DFT results

crystal & space group & functional & result \\
\hline
Sr4BiSbO & No. 63 & r2SCAN+rVV10 & electron density of states mass 0.30 m_e; effective density of conduction states at 300 K 4.2e+18 per cm³; distance to the next conduction band 0.36 eV; hole mass 0.46 m_e; hole density of states mass 0.70 m_e; effective density of valence states at 300 K 1.5e+19 per cm³ \\
farringtonite-type MgCo2(PO4)2 & - & r2SCAN+U & electron density of states mass 20 m_e; effective density of conduction states at 300 K 2.3e+21 per cm³; distance to the next conduction band of its spin 0.00 eV; hole mass 35 m_e; hole density of states mass 22 m_e; effective density of valence states at 300 K 2.5e+21 per cm³ \\
Rb2GaSb2 & Pnma & r2SCAN+rVV10 & electron density of states mass 1.4 m_e; effective density of conduction states at 300 K 4.3e+19 per cm³; distance to the next conduction band 0.23 eV; hole mass 2.2 m_e; hole density of states mass 4.6 m_e; effective density of valence states at 300 K 2.4e+20 per cm³ \\
SrGe6N8 & No. 44 & r²SCAN & electron density of states mass 1.7 m_e; effective density of conduction states at 300 K 5.5e+19 per cm³; distance to the next conduction band 0.34 eV; hole mass 1.7 m_e; hole density of states mass 4.0 m_e; effective density of valence states at 300 K 2e+20 per cm³ \\
sodium holmium bismuth oxide Na3Ho2BiO6 & No. 12 & r²SCAN & electron density of states mass 5.2 m_e; effective density of conduction states at 300 K 3e+20 per cm³; distance to the next conduction band 1.10 eV; hole mass 3.5 m_e; hole density of states mass 9.2 m_e; effective density of valence states at 300 K 7e+20 per cm³ \\
C4H9Li2MoNO9 & No. 12 & r2SCAN+U+rVV10 & electron density of states mass 13 m_e; effective density of conduction states at 300 K 1.1e+21 per cm³; distance to the next conduction band 0.09 eV; hole mass 5.9 m_e; hole density of states mass 6.3 m_e; effective density of valence states at 300 K 4e+20 per cm³ \\
BaLaMgRuO6 & No. 82 & r²SCAN & electron density of states mass 2.5 m_e; effective density of conduction states at 300 K 9.9e+19 per cm³; distance to the next conduction band of its spin 0.26 eV; hole mass 3.2 m_e; hole density of states mass 3.3 m_e; effective density of valence states at 300 K 1.5e+20 per cm³ \\
C6H4BaN2O5 & No. 2 & r2SCAN+rVV10 & electron density of states mass 8.2 m_e; effective density of conduction states at 300 K 5.9e+20 per cm³; distance to the next conduction band 0.02 eV; hole mass 4.7 m_e; hole density of states mass 9.0 m_e; effective density of valence states at 300 K 6.8e+20 per cm³ \\
Cr(BF4)2 & No. 12 & r2SCAN+U+rVV10 & electron density of states mass 21 m_e; effective density of conduction states at 300 K 2.4e+21 per cm³; distance to the next conduction band of its spin 2.22 eV; hole density of states mass 36 m_e; effective density of valence states at 300 K 5.4e+21 per cm³; distance to the next valence band of its spin 0.69 eV \\
K3SbO3 & No. 198 & r²SCAN & electron density of states mass 5.1 m_e; effective density of conduction states at 300 K 2.9e+20 per cm³; distance to the next conduction band 0.00 eV; hole mass 17 m_e; hole density of states mass 28 m_e; effective density of valence states at 300 K 3.8e+21 per cm³ \\
CeOF2 & No. 123 & r²SCAN & electron density of states mass 32 m_e; effective density of conduction states at 300 K 4.5e+21 per cm³; distance to the next conduction band 0.00 eV; hole mass 1.3 m_e; hole density of states mass 4.1 m_e; effective density of valence states at 300 K 2.1e+20 per cm³ \\
zirconium disulfide (ZrS2) & No. 186 & r2SCAN+rVV10 & electron density of states mass 3.9 m_e; effective density of conduction states at 300 K 2e+20 per cm³; distance to the next conduction band 0.00 eV; hole mass 0.88 m_e; hole density of states mass 3.1 m_e; effective density of valence states at 300 K 1.4e+20 per cm³ \\
MnF3 & P-1 & r2SCAN+U & electron density of states mass 1.3 m_e; effective density of conduction states at 300 K 3.8e+19 per cm³; distance to the next conduction band of its spin 0.01 eV; distance to the conduction bottom of the other spin 2.76 eV; hole mass 1.4 m_e; hole density of states mass 1.8 m_e \\
calcium gallium phosphide Ca3GaP3 & No. 62 & r²SCAN & electron density of states mass 0.58 m_e; effective density of conduction states at 300 K 1.1e+19 per cm³; distance to the next conduction band 0.03 eV; hole mass 0.53 m_e; hole density of states mass 0.69 m_e; effective density of valence states at 300 K 1.5e+19 per cm³ \\
Nd4GeO8 & No. 62 & r²SCAN & electron density of states mass 0.51 m_e; effective density of conduction states at 300 K 9.2e+18 per cm³; distance to the next conduction band 0.21 eV; hole mass 2.3 m_e; hole density of states mass 7.0 m_e; effective density of valence states at 300 K 4.7e+20 per cm³ \\
strontium indium arsenide Sr3In2As4 & No. 58 & r2SCAN+rVV10 & electron density of states mass 0.096 m_e; effective density of conduction states at 300 K 7.5e+17 per cm³; distance to the next conduction band 0.32 eV; hole mass 0.51 m_e; hole density of states mass 0.71 m_e; effective density of valence states at 300 K 1.5e+19 per cm³ \\